First-principles data

Crystal; Space group; Case; Functional; Remark; Result
CdGa2SiAs4; #121; -; DFT (r2SCAN); -; "shear modulus 41 GPa; Young's modulus 103 GPa"
CsClO3; #160; -; diffusion Monte Carlo on cohesion (with LDA's fixed nodes); -; cohesive energy by diffusion Monte Carlo 2.77 eV per atom
Pd4Au4Cd; #139; -; derived from r2SCAN and from the RPA on formation and cohesion (on r2SCAN's orbitals); -; disagreement between the RPA's formation energy and the functional's 0.006 eV per atom
SrMg2Ga2N4; #12; -; DFT (r2SCAN); -; energy of formation -0.83 eV per atom
HfZr5N4; C2/m; -; DFT (r2SCAN); -; energy of formation -1.56 eV per atom
B2O3-I; -; -; diffusion Monte Carlo on cohesion (with LDA's fixed nodes, against r2SCAN); -; correction by diffusion Monte Carlo to the cohesive energy -0.04 eV per atom
HfVO4; #12; -; DFT (r2SCAN); -; "density 6.27 g/cm³; energy above competing phases 59 meV/atom; cohesive energy 6.89 eV/atom"
BeIn2Te4; #82; -; r2SCAN+rVV10; -; bulk modulus 34 GPa
Mg6VO8; Fm-3m; -; hybrid DFT (HSE06); -; volume 9.8 Å³ per atom
SbSBr; #62; -; diffusion Monte Carlo on cohesion (with LDA's fixed nodes); -; cohesive energy by diffusion Monte Carlo 2.778 eV per atom
Tl4SeI2 (120) surface; #55; -; r2SCAN+rVV10; -; surface energy 0.25 J/m²
TiAl2Si; #139; -; DFT (r2SCAN); -; energy of formation -0.41 eV per atom
BaAg3F6; #65; -; DFT (r2SCAN); -; "density 5.26 g/cm³; energy above competing phases 57 meV/atom; cohesive energy 3.64 eV/atom"
Er2CoRu3Ge4; #115; -; PBEsol+DMFT at 600 K with a fixed double counting, paramagnetic; "4f levels left out; 4f moments left out"; "paramagnet's gap by DMFT 0.0 eV; mass enhancement by DMFT 1.14; electronic heat capacity coefficient γ by DMFT, per formula unit 13.6 mJ/(mol K²); instantaneous local moment by DMFT 1.451 μB; lasting local moment by DMFT 0.10 μB"
YZrFe4; #216; -; DFT (r2SCAN); -; net moment 1.17 μB per atom
RbSrCl3; #221; -; AFQMC on cohesion (with the RPA's size correction); -; "cohesive energy by AFQMC 3.871 eV per atom; share of the cohesive energy that comes from correlation 21 %"
In2BiP; I-42d; (110) surface; DFT (r2SCAN); -; surface energy 0.46 J/m²
SnVO4; #65; transition: either; HSE06 fit to orders, Monte Carlo; -; ordering temperature by the fit to orders in HSE06 7.0 K
ZnAl2GeN4; I-42m; -; DFT (r2SCAN); -; volume 10.8 Å³ per atom
RaSiO3; P-1; -; G0W0 with the Bethe-Salpeter equation (from r2SCAN); -; "theoretical optical gap by G0W0 and the Bethe-Salpeter equation 5.93 eV; energy of the lowest direct exciton by G0W0 and the Bethe-Salpeter equation 5.93 eV; theoretical binding energy of the exciton that the optical gap counts 0.63 eV"
CeCoSi3; I4mm; -; DFT (r2SCAN); -; "shear strain at the peak stress 28 %; ideal shear strength of the (001) planes along a 15.43 GPa"
Fe3Ni13; #123; -; r2SCAN, harmonic; -; "lowest optical phonon at Γ (negative if imaginary) by r2SCAN 91 cm⁻¹; highest phonon at Γ without the LO shift by r2SCAN 297 cm⁻¹; lowest phonon among the waves that double the cell (negative if imaginary) by r2SCAN 47 cm⁻¹; most imaginary phonon (negative, or 0 if there is none) by r2SCAN 0 cm⁻¹; top of the phonon spectrum by r2SCAN 307 cm⁻¹; mean phonon frequency by r2SCAN 211 cm⁻¹"
LiAu7Al2; I4/mmm; -; DFT (r2SCAN); -; energy of formation -0.34 eV per atom
FeRh2Cd; #123; -; PBEsol+DMFT at 600 K with a fixed double counting; -; magnetic ions' share of the states at the poorer edge of the gap by DMFT, taken as 0 if there is no gap or a wide band sets it 0.00 %